DFT results

1. tetradymite-type Bi2Te2Se, 2D sheet, 1L: PBE+D3 E_vac − E_CBM 4.51 eV
2. AuBi2(1 1 1) slab in Fm-3m, 8.2 Å thick film: PW91 (remark: doubtful: it includes the strain energy of another functional's geometry) surface energy γ 0.40 J m⁻²
3. NaCuCo2O4 in P-1: PET-OMAD-S (machine-learned potential) V/N 9.2 Å³ per atom
4. cubic strontium fluoride(1 1 0) slab, 10.2 Å thick film: PBEsol nearest-neighbor distance averaged over all atoms 2.435 Å, distance between the top and bottom atomic planes of the slab 8.092 Å, shortest interatomic distance 2.386 Å